Computed values

When a lithium substitutional on carbon (Li_C) in 4H-SiC (P63mc) (polytype 4H, site C(k), defect charge -1, Li off-site after relaxation, similar to interstitial + adjacent vacancy, free-carrier scattering excluded, 1E20 defects/cm3) is calculated with HSE06 (partly with r²SCAN force constants) + T-matrix and Boltzmann transport (remark: the same calculation in r2SCAN missed its lab check on dopants that give free carriers; the defect's scattering is probably a little low; from a small supercell, whose images affect the defect strongly), the mean inverse phonon lifetime at 2 THz from defect-induced force-constant changes alone is 0.40 ns⁻¹, the mean inverse phonon lifetime at 3 THz from defect-induced force-constant changes alone is 2.2 ns⁻¹, the mean inverse phonon lifetime at 4 THz from defect-induced force-constant changes alone is 8.0 ns⁻¹, the mean inverse phonon lifetime at 6 THz from defect-induced force-constant changes alone is 93 ns⁻¹, the mean inverse phonon lifetime at 8 THz from defect-induced force-constant changes alone is 200 ns⁻¹ and the mean inverse phonon lifetime at 12 THz from defect-induced force-constant changes alone is 200 ns⁻¹.